Simulation summary

InGaAlAs3 (space group P63mc); r2SCAN; volume: 24.7 Å³/atom
KYF4 (space group R-3m); PBE; lowest optical phonon at the zone centre (negative if imaginary): 87.05 cm⁻¹
PbSi2 (space group C2/m), (001) plane strained biaxially by -0.8%; PBE; volume: 26.3 Å³/atom
ordered W0.25Mo0.75O3, two-dimensional crystal; r2SCAN; hole mass (harmonic mean over directions): 1.155 m_e
CoPt2Ni (space group Cmmm), +1.5% biaxial strain in the (100) plane; EAM (force field) (remark: not the ground state); energy relative to the unstrained cell: 5.071 meV/atom; mean in-plane stress, positive in tension: 4.265 GPa
InAl2As3 (space group P3m1); PBEsol0; calculated band gap: 2.19 eV
ordered BeTe0.5S0.5 (space group P-4m2); HSE06; calculated band gap: 2.42 eV
Ca5ZnO6 (space group P-6m2); PBE; volume: 16.0 Å³/atom